Relaxed structures from a DFT study of H2 adsorbed on Ir(111) precovered with 1.2 (Cp) per nm²

They can include metastable forms and reference structures, such as a clean host or a free molecule. Learned potentials proposed many of the starting structures, and made any amorphous part.

A slab (C10H12Ir150), relaxed in rev-vdW-DF2 with the first 100 atoms held:
172
Lattice="13.643 0 0 -6.8215 11.8152 0 0 0 27.5" pbc="T T F"
Ir 1.364 0.788 6
Ir 4.093 0.788 6
Ir 6.821 0.788 6
Ir 9.55 0.788 6
Ir 12.279 0.788 6
Ir 0 3.151 6
Ir 2.729 3.151 6
Ir 5.457 3.151 6
Ir 8.186 3.151 6
Ir 10.914 3.151 6
Ir -1.364 5.514 6
Ir 1.364 5.514 6
Ir 4.093 5.514 6
Ir 6.822 5.514 6
Ir 9.55 5.514 6
Ir -2.729 7.877 6
Ir 0 7.877 6
Ir 2.729 7.877 6
Ir 5.457 7.877 6
Ir 8.186 7.877 6
Ir -4.093 10.24 6
Ir -1.364 10.24 6
Ir 1.364 10.24 6
Ir 4.093 10.24 6
Ir 6.822 10.24 6
Ir 0 0 8.228
Ir 2.729 0 8.228
Ir 5.457 0 8.228
Ir 8.186 0 8.228
Ir 10.914 0 8.228
Ir -1.364 2.363 8.228
Ir 1.364 2.363 8.228
Ir 4.093 2.363 8.228
Ir 6.822 2.363 8.228
Ir 9.55 2.363 8.228
Ir -2.729 4.726 8.228
Ir 0 4.726 8.228
Ir 2.729 4.726 8.228
Ir 5.457 4.726 8.228
Ir 8.186 4.726 8.228
Ir -4.093 7.089 8.228
Ir -1.364 7.089 8.228
Ir 1.364 7.089 8.228
Ir 4.093 7.089 8.228
Ir 6.821 7.089 8.228
Ir -5.457 9.452 8.228
Ir -2.729 9.452 8.228
Ir 0 9.452 8.228
Ir 2.729 9.452 8.228
Ir 5.457 9.452 8.228
Ir 0 1.575 10.456
Ir 2.729 1.575 10.456
Ir 5.457 1.575 10.456
Ir 8.186 1.575 10.456
Ir 10.914 1.575 10.456
Ir -1.364 3.938 10.456
Ir 1.364 3.938 10.456
Ir 4.093 3.938 10.456
Ir 6.822 3.938 10.456
Ir 9.55 3.938 10.456
Ir -2.729 6.301 10.456
Ir 0 6.301 10.456
Ir 2.729 6.301 10.456
Ir 5.457 6.301 10.456
Ir 8.186 6.301 10.456
Ir -4.093 8.665 10.456
Ir -1.364 8.665 10.456
Ir 1.364 8.665 10.456
Ir 4.093 8.665 10.456
Ir 6.821 8.665 10.456
Ir -5.457 11.027 10.456
Ir -2.729 11.027 10.456
Ir 0 11.027 10.456
Ir 2.729 11.027 10.456
Ir 5.457 11.027 10.456
Ir 1.364 0.788 12.684
Ir 4.093 0.788 12.684
Ir 6.821 0.788 12.684
Ir 9.55 0.788 12.684
Ir 12.279 0.788 12.684
Ir 0 3.151 12.684
Ir 2.729 3.151 12.684
Ir 5.457 3.151 12.684
Ir 8.186 3.151 12.684
Ir 10.914 3.151 12.684
Ir -1.364 5.514 12.684
Ir 1.364 5.514 12.684
Ir 4.093 5.514 12.684
Ir 6.822 5.514 12.684
Ir 9.55 5.514 12.684
Ir -2.729 7.877 12.684
Ir 0 7.877 12.684
Ir 2.729 7.877 12.684
Ir 5.457 7.877 12.684
Ir 8.186 7.877 12.684
Ir -4.093 10.24 12.684
Ir -1.364 10.24 12.684
Ir 1.364 10.24 12.684
Ir 4.093 10.24 12.684
Ir 6.822 10.24 12.684
Ir -1.364 2.362 14.892
Ir 1.373 2.363 14.889
Ir 4.101 2.37 14.907
Ir 6.824 2.376 14.919
Ir 9.544 2.362 14.893
Ir -2.729 4.728 14.897
Ir 0.004 4.733 14.902
Ir 2.74 4.726 14.907
Ir 5.46 4.726 14.92
Ir 8.168 4.719 14.913
Ir -4.092 7.089 14.901
Ir -1.357 7.106 14.906
Ir 1.366 7.103 14.913
Ir 4.106 7.084 14.919
Ir 6.809 7.076 14.911
Ir -5.454 9.449 14.897
Ir -2.711 9.442 14.915
Ir 0.004 9.448 14.92
Ir 2.714 9.438 14.922
Ir 5.457 9.445 14.893
Ir -6.818 11.813 14.893
Ir -4.084 11.814 14.898
Ir -1.357 11.811 14.909
Ir 1.357 11.806 14.908
Ir 4.088 11.812 14.897
Ir 5.452 1.548 17.06
Ir 0 1.576 17.076
Ir 2.711 1.566 17.081
Ir 8.213 1.577 17.078
Ir 10.925 1.578 17.079
Ir -1.365 3.932 17.083
Ir 1.35 3.926 17.075
Ir 9.576 3.926 17.074
Ir -2.745 6.284 17.075
Ir -0.002 6.256 17.055
Ir 2.715 6.303 17.053
Ir 8.222 6.322 17.054
Ir -4.111 8.661 17.077
Ir 4.115 8.684 17.076
Ir 6.825 8.696 17.08
Ir -5.464 11.033 17.082
Ir -2.767 11.045 17.062
Ir 5.467 11.036 17.079
Ir 2.77 11.052 17.067
Ir 4.061 3.921 17.154
Ir 0.002 11.056 17.15
Ir 6.844 3.915 17.269
Ir 5.454 6.33 17.269
Ir -1.396 8.658 17.261
Ir 1.392 8.664 17.273
C 4.58 4.219 19.199
C -0.001 10.468 19.198
C 5.956 3.642 19.276
C 6.927 4.701 19.314
C 4.783 5.699 19.277
C 6.189 5.995 19.314
C -0.755 8.195 19.312
C 0.734 8.191 19.316
C -1.19 9.564 19.273
C 1.181 9.556 19.279
H 6.137 2.643 19.675
H 4.017 6.361 19.684
H -1.332 7.379 19.747
H -2.148 9.907 19.666
H 2.137 9.895 19.683
H 3.805 3.775 19.835
H 7.922 4.608 19.751
H 6.615 6.899 19.75
H 1.299 7.368 19.756
H 0.001 11.359 19.837
H 8.586 1.646 20.176
H 8.398 1.664 20.908

A slab (C10H12Ir150), relaxed in rev-vdW-DF2 with the first 100 atoms held:
172
Lattice="13.643 0 0 -6.8215 11.8152 0 0 0 27.5" pbc="T T F"
Ir 1.364 0.788 6
Ir 4.093 0.788 6
Ir 6.821 0.788 6
Ir 9.55 0.788 6
Ir 12.279 0.788 6
Ir 0 3.151 6
Ir 2.729 3.151 6
Ir 5.457 3.151 6
Ir 8.186 3.151 6
Ir 10.914 3.151 6
Ir -1.364 5.514 6
Ir 1.364 5.514 6
Ir 4.093 5.514 6
Ir 6.822 5.514 6
Ir 9.55 5.514 6
Ir -2.729 7.877 6
Ir 0 7.877 6
Ir 2.729 7.877 6
Ir 5.457 7.877 6
Ir 8.186 7.877 6
Ir -4.093 10.24 6
Ir -1.364 10.24 6
Ir 1.364 10.24 6
Ir 4.093 10.24 6
Ir 6.822 10.24 6
Ir 0 0 8.228
Ir 2.729 0 8.228
Ir 5.457 0 8.228
Ir 8.186 0 8.228
Ir 10.914 0 8.228
Ir -1.364 2.363 8.228
Ir 1.364 2.363 8.228
Ir 4.093 2.363 8.228
Ir 6.822 2.363 8.228
Ir 9.55 2.363 8.228
Ir -2.729 4.726 8.228
Ir 0 4.726 8.228
Ir 2.729 4.726 8.228
Ir 5.457 4.726 8.228
Ir 8.186 4.726 8.228
Ir -4.093 7.089 8.228
Ir -1.364 7.089 8.228
Ir 1.364 7.089 8.228
Ir 4.093 7.089 8.228
Ir 6.821 7.089 8.228
Ir -5.457 9.452 8.228
Ir -2.729 9.452 8.228
Ir 0 9.452 8.228
Ir 2.729 9.452 8.228
Ir 5.457 9.452 8.228
Ir 0 1.575 10.456
Ir 2.729 1.575 10.456
Ir 5.457 1.575 10.456
Ir 8.186 1.575 10.456
Ir 10.914 1.575 10.456
Ir -1.364 3.938 10.456
Ir 1.364 3.938 10.456
Ir 4.093 3.938 10.456
Ir 6.822 3.938 10.456
Ir 9.55 3.938 10.456
Ir -2.729 6.301 10.456
Ir 0 6.301 10.456
Ir 2.729 6.301 10.456
Ir 5.457 6.301 10.456
Ir 8.186 6.301 10.456
Ir -4.093 8.665 10.456
Ir -1.364 8.665 10.456
Ir 1.364 8.665 10.456
Ir 4.093 8.665 10.456
Ir 6.821 8.665 10.456
Ir -5.457 11.027 10.456
Ir -2.729 11.027 10.456
Ir 0 11.027 10.456
Ir 2.729 11.027 10.456
Ir 5.457 11.027 10.456
Ir 1.364 0.788 12.684
Ir 4.093 0.788 12.684
Ir 6.821 0.788 12.684
Ir 9.55 0.788 12.684
Ir 12.279 0.788 12.684
Ir 0 3.151 12.684
Ir 2.729 3.151 12.684
Ir 5.457 3.151 12.684
Ir 8.186 3.151 12.684
Ir 10.914 3.151 12.684
Ir -1.364 5.514 12.684
Ir 1.364 5.514 12.684
Ir 4.093 5.514 12.684
Ir 6.822 5.514 12.684
Ir 9.55 5.514 12.684
Ir -2.729 7.877 12.684
Ir 0 7.877 12.684
Ir 2.729 7.877 12.684
Ir 5.457 7.877 12.684
Ir 8.186 7.877 12.684
Ir -4.093 10.24 12.684
Ir -1.364 10.24 12.684
Ir 1.364 10.24 12.684
Ir 4.093 10.24 12.684
Ir 6.822 10.24 12.684
Ir 2.734 0.013 14.911
Ir 5.457 0.022 14.908
Ir 8.184 0.001 14.891
Ir -1.36 2.362 14.895
Ir 1.382 2.351 14.922
Ir 4.095 2.361 14.92
Ir 6.806 2.357 14.921
Ir 9.547 2.365 14.897
Ir 0.008 4.722 14.898
Ir 2.744 4.717 14.907
Ir 5.459 4.725 14.927
Ir 8.183 4.743 14.92
Ir 10.912 4.727 14.891
Ir -1.365 7.087 14.892
Ir 1.373 7.084 14.897
Ir 4.108 7.08 14.907
Ir 6.825 7.088 14.92
Ir 9.531 7.079 14.908
Ir 2.736 9.447 14.898
Ir 5.477 9.443 14.922
Ir 8.177 9.441 14.911
Ir -2.735 9.456 14.906
Ir 0.001 9.454 14.892
Ir -6.812 11.809 14.89
Ir 4.096 11.812 14.895
Ir -0.023 1.569 17.078
Ir 8.211 1.558 17.076
Ir 10.915 1.575 17.088
Ir -1.365 3.939 17.079
Ir 6.864 3.914 17.051
Ir 9.578 3.925 17.076
Ir 1.331 3.961 17.059
Ir 4.079 3.955 17.148
Ir -2.701 6.291 17.071
Ir -0.003 6.304 17.083
Ir 2.713 6.311 17.076
Ir 5.436 6.305 17.148
Ir -4.054 8.678 17.054
Ir -1.356 8.659 17.076
Ir 1.36 8.666 17.083
Ir 4.056 8.682 17.059
Ir -5.479 11.04 17.072
Ir -2.721 10.987 17.053
Ir 0.023 11.009 17.071
Ir 2.727 11.028 17.079
Ir 5.451 11.051 17.078
Ir 2.693 1.568 17.269
Ir 5.488 1.562 17.274
Ir 8.213 6.281 17.274
Ir 6.81 8.699 17.269
C 4.087 3.365 19.197
C 5.952 6.592 19.197
C 3.343 1.089 19.316
C 4.832 1.087 19.314
C 2.902 2.456 19.277
C 5.273 2.455 19.277
C 7.333 6.021 19.277
C 8.297 7.088 19.314
C 6.145 8.073 19.277
C 7.549 8.376 19.315
H 1.946 2.796 19.677
H 6.228 2.785 19.689
H 7.525 5.03 19.689
H 5.371 8.73 19.676
H 2.771 0.271 19.753
H 5.405 0.269 19.753
H 4.078 4.25 19.845
H 5.181 6.157 19.845
H 9.291 7.002 19.753
H 7.97 9.281 19.753
H -2.893 9.536 20.258
H -3.029 9.608 20.996

A slab (C10H12Ir150), relaxed in rev-vdW-DF2 with the first 100 atoms held:
172
Lattice="13.643 0 0 -6.8215 11.8152 0 0 0 27.5" pbc="T T F"
Ir 1.364 0.788 6
Ir 4.093 0.788 6
Ir 6.821 0.788 6
Ir 9.55 0.788 6
Ir 12.279 0.788 6
Ir 0 3.151 6
Ir 2.729 3.151 6
Ir 5.457 3.151 6
Ir 8.186 3.151 6
Ir 10.914 3.151 6
Ir -1.364 5.514 6
Ir 1.364 5.514 6
Ir 4.093 5.514 6
Ir 6.822 5.514 6
Ir 9.55 5.514 6
Ir -2.729 7.877 6
Ir 0 7.877 6
Ir 2.729 7.877 6
Ir 5.457 7.877 6
Ir 8.186 7.877 6
Ir -4.093 10.24 6
Ir -1.364 10.24 6
Ir 1.364 10.24 6
Ir 4.093 10.24 6
Ir 6.822 10.24 6
Ir 0 0 8.228
Ir 2.729 0 8.228
Ir 5.457 0 8.228
Ir 8.186 0 8.228
Ir 10.914 0 8.228
Ir -1.364 2.363 8.228
Ir 1.364 2.363 8.228
Ir 4.093 2.363 8.228
Ir 6.822 2.363 8.228
Ir 9.55 2.363 8.228
Ir -2.729 4.726 8.228
Ir 0 4.726 8.228
Ir 2.729 4.726 8.228
Ir 5.457 4.726 8.228
Ir 8.186 4.726 8.228
Ir -4.093 7.089 8.228
Ir -1.364 7.089 8.228
Ir 1.364 7.089 8.228
Ir 4.093 7.089 8.228
Ir 6.821 7.089 8.228
Ir -5.457 9.452 8.228
Ir -2.729 9.452 8.228
Ir 0 9.452 8.228
Ir 2.729 9.452 8.228
Ir 5.457 9.452 8.228
Ir 0 1.575 10.456
Ir 2.729 1.575 10.456
Ir 5.457 1.575 10.456
Ir 8.186 1.575 10.456
Ir 10.914 1.575 10.456
Ir -1.364 3.938 10.456
Ir 1.364 3.938 10.456
Ir 4.093 3.938 10.456
Ir 6.822 3.938 10.456
Ir 9.55 3.938 10.456
Ir -2.729 6.301 10.456
Ir 0 6.301 10.456
Ir 2.729 6.301 10.456
Ir 5.457 6.301 10.456
Ir 8.186 6.301 10.456
Ir -4.093 8.665 10.456
Ir -1.364 8.665 10.456
Ir 1.364 8.665 10.456
Ir 4.093 8.665 10.456
Ir 6.821 8.665 10.456
Ir -5.457 11.027 10.456
Ir -2.729 11.027 10.456
Ir 0 11.027 10.456
Ir 2.729 11.027 10.456
Ir 5.457 11.027 10.456
Ir 1.364 0.788 12.684
Ir 4.093 0.788 12.684
Ir 6.821 0.788 12.684
Ir 9.55 0.788 12.684
Ir 12.279 0.788 12.684
Ir 0 3.151 12.684
Ir 2.729 3.151 12.684
Ir 5.457 3.151 12.684
Ir 8.186 3.151 12.684
Ir 10.914 3.151 12.684
Ir -1.364 5.514 12.684
Ir 1.364 5.514 12.684
Ir 4.093 5.514 12.684
Ir 6.822 5.514 12.684
Ir 9.55 5.514 12.684
Ir -2.729 7.877 12.684
Ir 0 7.877 12.684
Ir 2.729 7.877 12.684
Ir 5.457 7.877 12.684
Ir 8.186 7.877 12.684
Ir -4.093 10.24 12.684
Ir -1.364 10.24 12.684
Ir 1.364 10.24 12.684
Ir 4.093 10.24 12.684
Ir 6.822 10.24 12.684
Ir 1.367 2.36 14.891
Ir 4.097 2.361 14.897
Ir 6.822 2.363 14.901
Ir 9.547 2.362 14.896
Ir 12.278 2.36 14.892
Ir -2.731 4.731 14.894
Ir 0 4.733 14.9
Ir 2.734 4.731 14.894
Ir 5.462 4.743 14.912
Ir 8.183 4.745 14.913
Ir -1.362 7.107 14.914
Ir 1.364 7.108 14.915
Ir 4.104 7.08 14.919
Ir 6.822 7.085 14.919
Ir 9.541 7.081 14.919
Ir -2.719 9.438 14.921
Ir 0.002 9.446 14.92
Ir 2.719 9.438 14.92
Ir 5.464 9.443 14.907
Ir 8.183 9.442 14.907
Ir -4.088 11.808 14.898
Ir -1.357 11.803 14.903
Ir 1.36 11.802 14.903
Ir 4.09 11.808 14.899
Ir 6.824 11.806 14.891
Ir 0 1.576 17.076
Ir 2.724 1.576 17.083
Ir 5.451 1.583 17.077
Ir 8.193 1.586 17.079
Ir 10.918 1.578 17.084
Ir -1.361 3.926 17.078
Ir 1.361 3.928 17.078
Ir 4.067 3.919 17.078
Ir 6.821 3.894 17.053
Ir 9.572 3.92 17.074
Ir -2.727 6.271 17.075
Ir -0.001 6.252 17.059
Ir 2.724 6.27 17.072
Ir -4.081 8.677 17.061
Ir 4.083 8.678 17.058
Ir -5.462 11.048 17.08
Ir 5.464 11.046 17.077
Ir -2.762 11.053 17.062
Ir 0.001 11.062 17.146
Ir 2.766 11.051 17.064
Ir 6.822 8.699 17.158
Ir 5.429 6.288 17.27
Ir 8.214 6.29 17.273
Ir -1.388 8.659 17.267
Ir 1.391 8.66 17.272
C 6.821 8.096 19.202
C 0.001 10.484 19.197
C 6.078 5.817 19.315
C 7.567 5.819 19.316
C 5.637 7.185 19.278
C 8.006 7.187 19.28
C -0.743 8.209 19.316
C 0.747 8.209 19.317
C -1.183 9.576 19.275
C 1.186 9.577 19.277
H 4.682 7.523 19.681
H 8.96 7.527 19.684
H -2.14 9.92 19.67
H 2.142 9.922 19.674
H 5.506 4.998 19.751
H 8.14 4.999 19.752
H -1.312 7.389 19.756
H 1.316 7.389 19.758
H 6.82 8.989 19.839
H 0 11.381 19.828
H 6.818 2.445 20.255
H 6.818 2.515 21.006

A slab (C10H12Ir150), relaxed in rev-vdW-DF2 with the first 100 atoms held:
172
Lattice="13.643 0 0 -6.8215 11.8152 0 0 0 27.5" pbc="T T F"
Ir 1.364 0.788 6
Ir 4.093 0.788 6
Ir 6.821 0.788 6
Ir 9.55 0.788 6
Ir 12.279 0.788 6
Ir 0 3.151 6
Ir 2.729 3.151 6
Ir 5.457 3.151 6
Ir 8.186 3.151 6
Ir 10.914 3.151 6
Ir -1.364 5.514 6
Ir 1.364 5.514 6
Ir 4.093 5.514 6
Ir 6.822 5.514 6
Ir 9.55 5.514 6
Ir -2.729 7.877 6
Ir 0 7.877 6
Ir 2.729 7.877 6
Ir 5.457 7.877 6
Ir 8.186 7.877 6
Ir -4.093 10.24 6
Ir -1.364 10.24 6
Ir 1.364 10.24 6
Ir 4.093 10.24 6
Ir 6.822 10.24 6
Ir 0 0 8.228
Ir 2.729 0 8.228
Ir 5.457 0 8.228
Ir 8.186 0 8.228
Ir 10.914 0 8.228
Ir -1.364 2.363 8.228
Ir 1.364 2.363 8.228
Ir 4.093 2.363 8.228
Ir 6.822 2.363 8.228
Ir 9.55 2.363 8.228
Ir -2.729 4.726 8.228
Ir 0 4.726 8.228
Ir 2.729 4.726 8.228
Ir 5.457 4.726 8.228
Ir 8.186 4.726 8.228
Ir -4.093 7.089 8.228
Ir -1.364 7.089 8.228
Ir 1.364 7.089 8.228
Ir 4.093 7.089 8.228
Ir 6.821 7.089 8.228
Ir -5.457 9.452 8.228
Ir -2.729 9.452 8.228
Ir 0 9.452 8.228
Ir 2.729 9.452 8.228
Ir 5.457 9.452 8.228
Ir 0 1.575 10.456
Ir 2.729 1.575 10.456
Ir 5.457 1.575 10.456
Ir 8.186 1.575 10.456
Ir 10.914 1.575 10.456
Ir -1.364 3.938 10.456
Ir 1.364 3.938 10.456
Ir 4.093 3.938 10.456
Ir 6.822 3.938 10.456
Ir 9.55 3.938 10.456
Ir -2.729 6.301 10.456
Ir 0 6.301 10.456
Ir 2.729 6.301 10.456
Ir 5.457 6.301 10.456
Ir 8.186 6.301 10.456
Ir -4.093 8.665 10.456
Ir -1.364 8.665 10.456
Ir 1.364 8.665 10.456
Ir 4.093 8.665 10.456
Ir 6.821 8.665 10.456
Ir -5.457 11.027 10.456
Ir -2.729 11.027 10.456
Ir 0 11.027 10.456
Ir 2.729 11.027 10.456
Ir 5.457 11.027 10.456
Ir 1.364 0.788 12.684
Ir 4.093 0.788 12.684
Ir 6.821 0.788 12.684
Ir 9.55 0.788 12.684
Ir 12.279 0.788 12.684
Ir 0 3.151 12.684
Ir 2.729 3.151 12.684
Ir 5.457 3.151 12.684
Ir 8.186 3.151 12.684
Ir 10.914 3.151 12.684
Ir -1.364 5.514 12.684
Ir 1.364 5.514 12.684
Ir 4.093 5.514 12.684
Ir 6.822 5.514 12.684
Ir 9.55 5.514 12.684
Ir -2.729 7.877 12.684
Ir 0 7.877 12.684
Ir 2.729 7.877 12.684
Ir 5.457 7.877 12.684
Ir 8.186 7.877 12.684
Ir -4.093 10.24 12.684
Ir -1.364 10.24 12.684
Ir 1.364 10.24 12.684
Ir 4.093 10.24 12.684
Ir 6.822 10.24 12.684
Ir 2.726 0.002 14.897
Ir 5.462 -0.001 14.895
Ir -1.363 2.362 14.927
Ir 1.362 2.38 14.92
Ir 4.091 2.364 14.891
Ir 6.83 2.359 14.898
Ir 9.565 2.354 14.906
Ir -2.713 4.717 14.906
Ir 0.003 4.725 14.92
Ir 2.709 4.716 14.909
Ir 5.456 4.724 14.892
Ir 8.195 4.721 14.897
Ir -4.085 7.084 14.898
Ir -1.345 7.08 14.921
Ir 1.356 7.078 14.912
Ir 4.086 7.093 14.907
Ir 6.822 7.091 14.892
Ir -2.726 9.449 14.895
Ir 0.01 9.446 14.891
Ir -5.459 9.454 14.891
Ir 2.734 9.465 14.912
Ir 5.456 9.474 14.909
Ir 1.382 11.803 14.921
Ir 4.095 11.813 14.92
Ir 6.806 11.809 14.92
Ir 0.043 1.551 17.05
Ir 2.757 1.562 17.076
Ir 5.456 1.576 17.08
Ir 8.152 1.598 17.059
Ir 10.901 1.592 17.148
Ir -1.386 3.942 17.148
Ir 4.121 3.927 17.071
Ir 6.818 3.941 17.083
Ir 9.534 3.948 17.076
Ir -2.765 6.319 17.059
Ir 2.768 6.315 17.054
Ir 5.466 6.296 17.076
Ir 8.182 6.303 17.083
Ir 4.101 8.623 17.054
Ir 6.845 8.646 17.07
Ir -4.094 8.665 17.08
Ir -1.37 8.688 17.078
Ir 1.342 8.677 17.072
Ir -5.431 11.01 17.076
Ir -2.728 11.027 17.088
Ir -0.023 11.021 17.078
Ir 1.392 3.918 17.273
Ir -0.011 6.335 17.27
Ir 2.694 11.02 17.27
Ir 5.489 11.014 17.273
C 10.913 1.004 19.197
C -0.871 4.226 19.198
C 9.726 0.097 19.278
C 12.097 0.093 19.276
C 0.51 3.655 19.277
C 1.473 4.722 19.313
C -0.678 5.707 19.278
C 0.725 6.01 19.315
C 3.343 10.545 19.315
C 4.833 10.54 19.313
H 8.771 0.44 19.678
H 13.053 0.422 19.688
H 0.702 2.663 19.688
H -1.452 6.364 19.678
H 10.906 1.89 19.843
H -1.643 3.79 19.843
H 2.468 4.636 19.751
H 1.146 6.916 19.753
H 2.769 9.728 19.753
H 5.404 9.722 19.751
H 9.316 4.031 20.194
H 9.467 3.94 20.928

A slab (C10H12Ir150), relaxed in rev-vdW-DF2 with the first 100 atoms held:
172
Lattice="13.643 0 0 -6.8215 11.8152 0 0 0 27.5" pbc="T T F"
Ir 1.364 0.788 6
Ir 4.093 0.788 6
Ir 6.821 0.788 6
Ir 9.55 0.788 6
Ir 12.279 0.788 6
Ir 0 3.151 6
Ir 2.729 3.151 6
Ir 5.457 3.151 6
Ir 8.186 3.151 6
Ir 10.914 3.151 6
Ir -1.364 5.514 6
Ir 1.364 5.514 6
Ir 4.093 5.514 6
Ir 6.822 5.514 6
Ir 9.55 5.514 6
Ir -2.729 7.877 6
Ir 0 7.877 6
Ir 2.729 7.877 6
Ir 5.457 7.877 6
Ir 8.186 7.877 6
Ir -4.093 10.24 6
Ir -1.364 10.24 6
Ir 1.364 10.24 6
Ir 4.093 10.24 6
Ir 6.822 10.24 6
Ir 0 0 8.228
Ir 2.729 0 8.228
Ir 5.457 0 8.228
Ir 8.186 0 8.228
Ir 10.914 0 8.228
Ir -1.364 2.363 8.228
Ir 1.364 2.363 8.228
Ir 4.093 2.363 8.228
Ir 6.822 2.363 8.228
Ir 9.55 2.363 8.228
Ir -2.729 4.726 8.228
Ir 0 4.726 8.228
Ir 2.729 4.726 8.228
Ir 5.457 4.726 8.228
Ir 8.186 4.726 8.228
Ir -4.093 7.089 8.228
Ir -1.364 7.089 8.228
Ir 1.364 7.089 8.228
Ir 4.093 7.089 8.228
Ir 6.821 7.089 8.228
Ir -5.457 9.452 8.228
Ir -2.729 9.452 8.228
Ir 0 9.452 8.228
Ir 2.729 9.452 8.228
Ir 5.457 9.452 8.228
Ir 0 1.575 10.456
Ir 2.729 1.575 10.456
Ir 5.457 1.575 10.456
Ir 8.186 1.575 10.456
Ir 10.914 1.575 10.456
Ir -1.364 3.938 10.456
Ir 1.364 3.938 10.456
Ir 4.093 3.938 10.456
Ir 6.822 3.938 10.456
Ir 9.55 3.938 10.456
Ir -2.729 6.301 10.456
Ir 0 6.301 10.456
Ir 2.729 6.301 10.456
Ir 5.457 6.301 10.456
Ir 8.186 6.301 10.456
Ir -4.093 8.665 10.456
Ir -1.364 8.665 10.456
Ir 1.364 8.665 10.456
Ir 4.093 8.665 10.456
Ir 6.821 8.665 10.456
Ir -5.457 11.027 10.456
Ir -2.729 11.027 10.456
Ir 0 11.027 10.456
Ir 2.729 11.027 10.456
Ir 5.457 11.027 10.456
Ir 1.364 0.788 12.684
Ir 4.093 0.788 12.684
Ir 6.821 0.788 12.684
Ir 9.55 0.788 12.684
Ir 12.279 0.788 12.684
Ir 0 3.151 12.684
Ir 2.729 3.151 12.684
Ir 5.457 3.151 12.684
Ir 8.186 3.151 12.684
Ir 10.914 3.151 12.684
Ir -1.364 5.514 12.684
Ir 1.364 5.514 12.684
Ir 4.093 5.514 12.684
Ir 6.822 5.514 12.684
Ir 9.55 5.514 12.684
Ir -2.729 7.877 12.684
Ir 0 7.877 12.684
Ir 2.729 7.877 12.684
Ir 5.457 7.877 12.684
Ir 8.186 7.877 12.684
Ir -4.093 10.24 12.684
Ir -1.364 10.24 12.684
Ir 1.364 10.24 12.684
Ir 4.093 10.24 12.684
Ir 6.822 10.24 12.684
Ir -1.357 2.351 14.903
Ir 1.36 2.35 14.903
Ir 4.09 2.356 14.899
Ir 6.824 2.354 14.891
Ir 9.555 2.356 14.898
Ir -2.724 4.724 14.897
Ir 0.001 4.726 14.901
Ir 2.726 4.725 14.896
Ir 5.456 4.723 14.892
Ir 8.188 4.723 14.891
Ir -4.088 7.094 14.894
Ir -1.359 7.106 14.912
Ir 1.361 7.108 14.913
Ir 4.09 7.094 14.894
Ir 6.822 7.096 14.9
Ir -2.718 9.444 14.919
Ir 0.001 9.448 14.919
Ir 2.72 9.444 14.919
Ir -5.458 9.471 14.915
Ir 5.46 9.47 14.914
Ir -4.103 11.801 14.92
Ir -1.357 11.806 14.907
Ir 1.361 11.805 14.907
Ir 4.103 11.802 14.921
Ir 6.823 11.809 14.92
Ir 0 1.61 17.146
Ir 2.766 1.599 17.064
Ir 5.464 1.594 17.077
Ir 8.181 1.596 17.08
Ir 10.881 1.6 17.062
Ir -1.37 3.946 17.077
Ir 1.372 3.949 17.079
Ir 4.097 3.941 17.084
Ir 6.822 3.939 17.076
Ir 9.545 3.939 17.083
Ir -2.754 6.282 17.078
Ir -0.001 6.257 17.052
Ir 2.75 6.283 17.074
Ir 5.46 6.289 17.078
Ir 8.183 6.291 17.078
Ir -4.098 8.633 17.072
Ir 4.095 8.634 17.075
Ir 6.821 8.615 17.059
Ir -2.738 11.041 17.058
Ir 2.74 11.04 17.061
Ir 0 11.062 17.158
Ir -1.393 8.651 17.27
Ir 1.393 8.653 17.273
Ir -5.431 11.024 17.272
Ir 5.434 11.022 17.267
C 0.001 1.032 19.197
C -0.001 10.459 19.202
C 1.186 0.125 19.277
C 12.46 0.124 19.275
C -0.743 8.18 19.315
C 0.747 8.182 19.316
C -1.184 9.547 19.278
C 1.184 9.55 19.28
C -6.074 10.572 19.317
C 6.079 10.572 19.316
H 2.142 0.471 19.674
H 11.503 0.468 19.67
H -2.14 9.885 19.682
H 2.139 9.89 19.684
H 0 1.929 19.828
H -1.315 7.36 19.751
H 1.319 7.362 19.752
H -5.505 9.753 19.758
H 5.509 9.752 19.756
H -0.002 11.351 19.839
H 0.068 4.796 20.257
H 0.08 4.863 21.009
